Computed values

According to DD-PBE0 on HSE06 geometries, Mg on Ga's site next to interstitial H in zinc-blende GaAs [F-43m] (charge -1, spin 1/2, about Cs symmetry, nucleus: H with 1 As at 1.71 Å and 1 Mg at 2.08 Å, part of the defect and with the most spin) (remark: this charge is never the stable one; not fully relaxed) has an A_iso(¹H) of 365 MHz, a ¹H dipolar hyperfine coupling T (A∥ = a_iso + 2T) of -0.70 MHz and a ∫(ρ↑ − ρ↓) dV over the atom's Voronoi cell of 0.208 electrons.
At the r2SCAN on HSE06 geometries level, a H–Ca defect pair (Hᵢ–Ca_Al) in sapphire (aluminum oxide) (charge +2, spin 1, about C1 symmetry, nucleus: H with 1 O at 0.99 Å, part of the defect, 6.44 Å from the atom with the most spin) shows an A_iso(¹H) of 0.14 MHz, a ¹H dipolar hyperfine coupling T (A∥ = a_iso + 2T) of 0.47 MHz and a ∫(ρ↑ − ρ↓) dV over the atom's Voronoi cell of 0.000 electrons.
According to PBEsol on HSE06 geometries, a H–Ba defect pair (Hᵢ–Ba_Hf) in monoclinic hafnia (charge 0, spin 1/2, about C1 symmetry, nucleus: H with 1 O at 0.97 Å, 1 Hf at 2.37 Å and 1 Ba at 2.95 Å, part of the defect, 5.6 Å from the atom with the most spin) (remark: this charge is never the stable one) has an A_iso(¹H) of 0.01 MHz, a ¹H dipolar hyperfine coupling T (A∥ = a_iso + 2T) of 0.67 MHz and a ∫(ρ↑ − ρ↓) dV over the atom's Voronoi cell of 0.000 electrons.
At the DFT-HSE06 level, a H–Ti defect pair (Hᵢ–Ti_Hf) in hafnon (hafnium orthosilicate) (charge 0, spin 1/2, about C1 symmetry, nucleus: H with 1 O at 0.98 Å, part of the defect, 2.42 Å from the atom with the most spin) shows an A_iso(¹H) of 1.93 MHz, a ¹H dipolar hyperfine coupling T (A∥ = a_iso + 2T) of 5.99 MHz and a ∫(ρ↑ − ρ↓) dV over the atom's Voronoi cell of 0.009 electrons.
At the PBEsol on HSE06 geometries level, a H–Y defect pair (Hᵢ–Y_Zr) in HfZrO₄ (HZO) [Pc, No. 7] (polar orthorhombic phase, Hf and Zr in alternate (001) planes, charge +1, spin 1/2, about C1 symmetry, nucleus: H with 1 O at 0.97 Å, 1 Hf at 2.43 Å, 1 Zr at 2.43 Å and 1 Y at 2.74 Å, part of the defect, 2.96 Å from the atom with the most spin) (remark: a lower, rearranged state exists) shows an A_iso(¹H) of -0.08 MHz, a ¹H dipolar hyperfine coupling T (A∥ = a_iso + 2T) of 2.01 MHz and a ∫(ρ↑ − ρ↓) dV over the atom's Voronoi cell of -0.001 electrons.
At the DFT-HSE06 level, Ta on Zr's site next to interstitial H in monoclinic ZrO2 [P21/c] (charge +1, spin 1/2, about C1 symmetry, nucleus: H with 1 O at 0.98 Å and 1 Ta at 2.36 Å, part of the defect, 2.36 Å from the atom with the most spin) (remark: this charge is never the stable one) shows an A_iso(¹H) of 19.4 MHz, a ¹H dipolar hyperfine coupling T (A∥ = a_iso + 2T) of 4.66 MHz, a ∫(ρ↑ − ρ↓) dV over the atom's Voronoi cell of 0.020 electrons and a Ns↑ − Ns↓ in the atom's PAW sphere of 0.005 electrons.